Simulation summary

- BiLiO3 (space group R-3c, rhombohedral): WC average electron effective mass 0.54 m0